Simulation summary

Within HSE06, triclinic CuAgHgSnS2Se2 (P1) (remark: doubtful: it includes the strain energy of another functional's geometry) is found to have a mixing enthalpy with respect to P1 Cu2HgSnS2Se2 and P1 Ag2HgSnS2Se2 of 7.072 meV/atom.